DFT results

Formula & Symmetry & Functional & Shear modulus μ [GPa] & Young's modulus of elasticity [GPa] & Poisson ratio (ν) & Density [g/cm³] & Bulk modulus B [GPa] & Universal anisotropy index A^U \\
\hline
BaBi3 & Pm-3m & r2SCAN+rVV10 & 18.0 & 47.7 & 0.32 & 9.52 & 45.1 & 0.57 \\
AgCu6Pd & #123 & r2SCAN & 56.0 & 150 & 0.34 & 9.78 & 155 & 1.3 \\
AlAu4Mg & #12 & r2SCAN & 31.0 & 85.9 & 0.39 & 13.7 & 124 & 2.9 \\
Ba2Ca3Rh2 & C2/m & r2SCAN & 11.7 & 29.9 & 0.28 & 4.36 & 21.6 & 0.64 \\
ordered Hg0.4Cd0.4Zn0.2Te & #119 & r2SCAN+rVV10 & 15.0 & 40.4 & 0.35 & 6.63 & 44.6 & 0.94 \\
CsCaCO3F & #189 & r2SCAN & 28.0 & 71.6 & 0.28 & 3.70 & 54.3 & 0.15 \\
YPd6Sn & P4/mmm & r2SCAN & 59.8 & 158 & 0.32 & 10.6 & 151 & 0.35 \\
Al4Gd4O11 & #1 & r2SCAN & 112 & 278 & 0.24 & 7.35 & 176 & 0.29 \\